First-principles data

crystal & symmetry & functional & result & experimental value \\
\hline
AlSb (aluminum antimonide) & - & r²SCAN+rVV10 and r²SCAN & frequency of the most intense Raman mode 317 1/cm; percentage share of the strongest Raman line in the spectrum's area 100; scattering efficiency of the most intense Raman band 1800 ×10⁻⁹ per cm per sr; total Raman efficiency S_tot 1800 ×10⁻⁹ per cm per sr; orientationally averaged clamped-ion permittivity 10.15 & electronic permittivity 10 (300 K) \\
orthorhombic Rb2LiAsO4 & Cmc21 & DFT (r2SCAN) & frequency of the most intense Raman mode 795 1/cm; percentage share of the strongest Raman line in the spectrum's area 17; scattering efficiency of the most intense Raman band 26 ×10⁻⁹ per cm per sr; total Raman efficiency S_tot 160 ×10⁻⁹ per cm per sr; orientationally averaged clamped-ion permittivity 2.56 & - \\
Fe3Al & Fm-3m & DFT (r2SCAN) & frequency of the most intense Raman mode 182 1/cm & - \\
orthorhombic Ba2Cu2O5 (barium copper oxide) & Pna21 & DFT (r2SCAN) & frequency of the most intense Raman mode 638 1/cm; percentage share of the strongest Raman line in the spectrum's area 37; scattering efficiency of the most intense Raman band 2600 ×10⁻⁹ per cm per sr; total Raman efficiency S_tot 6900 ×10⁻⁹ per cm per sr; orientationally averaged clamped-ion permittivity 5.14 & - \\
orthorhombic Ca4Bi6O13 (calcium bismuth oxide) & Amm2 & DFT (r2SCAN) & frequency of the most intense Raman mode 583 1/cm; percentage share of the strongest Raman line in the spectrum's area 14; scattering efficiency of the most intense Raman band 440 ×10⁻⁹ per cm per sr; total Raman efficiency S_tot 3100 ×10⁻⁹ per cm per sr; orientationally averaged clamped-ion permittivity 4.98 & - \\
MgCdS2 & I-42d & DFT (r2SCAN) & frequency of the most intense Raman mode 99 1/cm; percentage share of the strongest Raman line in the spectrum's area 42; scattering efficiency of the most intense Raman band 91 ×10⁻⁹ per cm per sr; total Raman efficiency S_tot 220 ×10⁻⁹ per cm per sr; orientationally averaged clamped-ion permittivity 4.50 & - \\
triclinic SeF & P1 & r²SCAN+rVV10 and r²SCAN & frequency of the most intense Raman mode 231 1/cm; percentage share of the strongest Raman line in the spectrum's area 40; scattering efficiency of the most intense Raman band 6300 ×10⁻⁹ per cm per sr; total Raman efficiency S_tot 16000 ×10⁻⁹ per cm per sr; orientationally averaged clamped-ion permittivity 4.55 & - \\
monoclinic Li2In2GeS6 & Cc & DFT (r2SCAN) & frequency of the most intense Raman mode 397 1/cm; percentage share of the strongest Raman line in the spectrum's area 13; scattering efficiency of the most intense Raman band 380 ×10⁻⁹ per cm per sr; total Raman efficiency S_tot 3000 ×10⁻⁹ per cm per sr; orientationally averaged clamped-ion permittivity 4.79 & - \\
calcite-type InBO3 & - & DFT (r2SCAN) & frequency of the most intense Raman mode 358 1/cm; percentage share of the strongest Raman line in the spectrum's area 51; scattering efficiency of the most intense Raman band 28 ×10⁻⁹ per cm per sr; total Raman efficiency S_tot 54 ×10⁻⁹ per cm per sr; orientationally averaged clamped-ion permittivity 3.42 & - \\
hexagonal Zn2Sn3O8 (zinc tin oxide) & P63mc & DFT (r2SCAN) & frequency of the most intense Raman mode 644 1/cm; percentage share of the strongest Raman line in the spectrum's area 31; scattering efficiency of the most intense Raman band 81 ×10⁻⁹ per cm per sr; total Raman efficiency S_tot 260 ×10⁻⁹ per cm per sr; orientationally averaged clamped-ion permittivity 4.00 & - \\
monoclinic CH4LiN3 & P21/c & r²SCAN+rVV10 and r²SCAN & frequency of the most intense Raman mode 3162 1/cm; percentage share of the strongest Raman line in the spectrum's area 20; scattering efficiency of the most intense Raman band 130 ×10⁻⁹ per cm per sr; total Raman efficiency S_tot 680 ×10⁻⁹ per cm per sr; orientationally averaged clamped-ion permittivity 2.82 & - \\
cubic intermetallic ErAu2In & Fm-3m & DFT (r2SCAN) & frequency of the most intense Raman mode 66 1/cm & - \\
orthorhombic LiH2PO4 & Pna21 & DFT (r2SCAN) & frequency of the most intense Raman mode 2693 1/cm; percentage share of the strongest Raman line in the spectrum's area 14; scattering efficiency of the most intense Raman band 27 ×10⁻⁹ per cm per sr; total Raman efficiency S_tot 190 ×10⁻⁹ per cm per sr; orientationally averaged clamped-ion permittivity 2.24 & - \\
rhombohedral Sr3LaNb3O12 (strontium lanthanum niobium oxide) & R3 & DFT (r2SCAN) & frequency of the most intense Raman mode 779 1/cm; percentage share of the strongest Raman line in the spectrum's area 27; scattering efficiency of the most intense Raman band 340 ×10⁻⁹ per cm per sr; total Raman efficiency S_tot 1200 ×10⁻⁹ per cm per sr; orientationally averaged clamped-ion permittivity 4.52 & - \\
BaCu2O2 & I41/amd & DFT (r2SCAN) & frequency of the most intense Raman mode 548 1/cm; percentage share of the strongest Raman line in the spectrum's area 46; scattering efficiency of the most intense Raman band 68 ×10⁻⁹ per cm per sr; total Raman efficiency S_tot 150 ×10⁻⁹ per cm per sr; orientationally averaged clamped-ion permittivity 5.54 & - \\
orthorhombic CH3LiO3 & Pna21 & r²SCAN+rVV10 and r²SCAN & frequency of the most intense Raman mode 3171 1/cm; percentage share of the strongest Raman line in the spectrum's area 15; scattering efficiency of the most intense Raman band 46 ×10⁻⁹ per cm per sr; total Raman efficiency S_tot 300 ×10⁻⁹ per cm per sr; orientationally averaged clamped-ion permittivity 2.18 & - \\
tetragonal SrAgInF6 (strontium silver indium fluoride) & P42nm & DFT (r2SCAN) & frequency of the most intense Raman mode 503 1/cm; percentage share of the strongest Raman line in the spectrum's area 34; scattering efficiency of the most intense Raman band 21 ×10⁻⁹ per cm per sr; total Raman efficiency S_tot 63 ×10⁻⁹ per cm per sr; orientationally averaged clamped-ion permittivity 2.25 & - \\
triclinic BaAl2GeS6 & P1 & DFT (r2SCAN) & frequency of the most intense Raman mode 317 1/cm; percentage share of the strongest Raman line in the spectrum's area 30; scattering efficiency of the most intense Raman band 710 ×10⁻⁹ per cm per sr; total Raman efficiency S_tot 2400 ×10⁻⁹ per cm per sr; orientationally averaged clamped-ion permittivity 4.86 & - \\
orthorhombic CdSiAsP & I212121 & DFT (r2SCAN) & frequency of the most intense Raman mode 312 1/cm; percentage share of the strongest Raman line in the spectrum's area 22; scattering efficiency of the most intense Raman band 530 ×10⁻⁹ per cm per sr; total Raman efficiency S_tot 2400 ×10⁻⁹ per cm per sr; orientationally averaged clamped-ion permittivity 10.42 & - \\
tetragonal inverse spinel Mg2SnO4 & - & DFT (r2SCAN) & frequency of the most intense Raman mode 668 1/cm; percentage share of the strongest Raman line in the spectrum's area 43; scattering efficiency of the most intense Raman band 72 ×10⁻⁹ per cm per sr; total Raman efficiency S_tot 170 ×10⁻⁹ per cm per sr; orientationally averaged clamped-ion permittivity 3.25 & - \\
BiSbO3 & Pnnm & r²SCAN+rVV10 and r²SCAN & frequency of the most intense Raman mode 196 1/cm; percentage share of the strongest Raman line in the spectrum's area 29; scattering efficiency of the most intense Raman band 980 ×10⁻⁹ per cm per sr; total Raman efficiency S_tot 3400 ×10⁻⁹ per cm per sr; orientationally averaged clamped-ion permittivity 5.17 & - \\
baddeleyite-type TiO2 & P21/c & DFT (r2SCAN) & frequency of the most intense Raman mode 239 1/cm; percentage share of the strongest Raman line in the spectrum's area 20; scattering efficiency of the most intense Raman band 1200 ×10⁻⁹ per cm per sr; total Raman efficiency S_tot 6300 ×10⁻⁹ per cm per sr; orientationally averaged clamped-ion permittivity 6.89 & TiO2 (rutile, P42/mnm): electronic permittivity 7.37 (weighted mean over directions) \\
Ag3VSe2S2 & Cmm2 & r²SCAN+rVV10 and r²SCAN & frequency of the most intense Raman mode 250 1/cm; percentage share of the strongest Raman line in the spectrum's area 22; scattering efficiency of the most intense Raman band 1500 ×10⁻⁹ per cm per sr; total Raman efficiency S_tot 7000 ×10⁻⁹ per cm per sr; orientationally averaged clamped-ion permittivity 5.90 & - \\
Ga7AlAs8 & F-43m & DFT (r2SCAN) & frequency of the most intense Raman mode 262 1/cm; percentage share of the strongest Raman line in the spectrum's area 85; scattering efficiency of the most intense Raman band 3500 ×10⁻⁹ per cm per sr; total Raman efficiency S_tot 4200 ×10⁻⁹ per cm per sr; orientationally averaged clamped-ion permittivity 11.12 & - \\